Compound & Case & Functional & Remark & Base-10 logarithm of the rate constant in s⁻¹ for crossing the activation barrier at 100 °C & Base-10 logarithm of the rate constant in s⁻¹ for crossing the activation barrier at 200 °C & Base-10 logarithm of the rate constant in s⁻¹ for crossing the activation barrier at 300 °C & Base-10 logarithm of the rate constant in s⁻¹ for crossing the activation barrier at 400 °C \\
\hline
amorphous SiO₂ with a surface OH density of 4.1 nm⁻² & reaction O-H* + O-BF2* → (O)2BF* + HF (later ligand exchange; following O-H* + BF3 → O-BF2* + HF; the grafted B is bonded to one O and one OH of the surface), computational cell spanning 1.45 nm^2 & transition-state theory on r2SCAN+rVV10 & this method missed its lab check on barriers; one patch of a glass that a learned potential made & 0.3 & 2.8 & 4.4 & 5.6 \\